First-principles data

## BaSr2Cu4 (space group Immm)
DFT-r2SCAN results
ρ_calc: 5.041 g/cm³
mean NN distance: 2.819 Å
cell length a: 4.377 Å
b lattice parameter: 4.407 Å
c lattice constant: 19.35 Å
d_avg (Cu site to first-shell neighbours): 2.529 Å

## Au3AgBi2In2 (space group #25)
DFT-PBEsol results
ρ_calc: 12.74 g/cm³
mean NN distance: 2.949 Å

## Mn4HgGaC2 (space group #187), AFM, alternating (11-20) planes
DFT-PBEsol results
ρ_calc: 9.232 g/cm³
mean NN distance: 2.131 Å

## Au5Cu4Bi (space group #156)
DFT-r2SCAN results
ρ_calc: 13.89 g/cm³
mean NN distance: 2.620 Å
cell length a: 4.291 Å
c lattice constant: 10.86 Å
d_avg (Cu site to first-shell neighbours): 2.691 Å

## Ca3Fe2O6 (space group #167)
DFT-r2SCAN results
ρ_calc: 4.363 g/cm³
mean NN distance: 2.050 Å
cell length a: 9.099 Å
c lattice constant: 10.44 Å
average Fe-site bond length (6 nearest neighbors): 1.998 Å

## Fe6Co2MnNi (space group #99)
DFT-PBEsol results
ρ_calc: 8.597 g/cm³
mean NN distance: 2.414 Å
cell length a: 2.796 Å
c lattice constant: 14.00 Å
average Mn-site bond length (12 nearest neighbors): 2.533 Å

## Ta2Ni2Au (space group #127)
DFT-PBEsol results
ρ_calc: 15.50 g/cm³
mean NN distance: 2.495 Å
cell length a: 6.719 Å
c lattice constant: 3.210 Å
average Ta-site bond length (6 nearest neighbors): 2.554 Å

## LuFeZn4 (space group #216)
DFT-r2SCAN results
ρ_calc: 8.993 g/cm³
mean NN distance: 2.653 Å
cell length a: 7.138 Å
average Fe-site bond length (16 nearest neighbors): 2.990 Å

## YSc2GaN4 (space group #8)
DFT-r2SCAN results
ρ_calc: 5.297 g/cm³
mean NN distance: 2.165 Å
cell length a: 10.55 Å
b lattice parameter: 3.196 Å
c lattice constant: 5.718 Å
lattice angle β of the conventional cell: 97.89 °

## Cd2Hg2SeTe3 (space group #166)
DFT-r2SCAN results
ρ_calc: 8.315 g/cm³
mean NN distance: 2.972 Å
cell length a: 4.242 Å
c lattice constant: 41.83 Å
average Cd-site bond length (6 nearest neighbors): 3.022 Å

## TiMoPtSi3 (space group Amm2)
DFT-PBEsol results
ρ_calc: 8.198 g/cm³
mean NN distance: 2.522 Å
cell length a: 3.273 Å
b lattice parameter: 4.029 Å
c lattice constant: 13.00 Å
average Pt-site bond length (6 nearest neighbors): 2.551 Å

## vanadium disilicide (space group #62)
DFT-r2SCAN results
ρ_calc: 4.422 g/cm³
mean NN distance: 2.442 Å
cell length a: 5.993 Å
b lattice parameter: 3.232 Å
c lattice constant: 8.307 Å
average V-site bond length (9 nearest neighbors): 2.555 Å
lab value: VSi2 (CrSi2 type, P6222): density = 4.71 g/cm³ (X-ray density)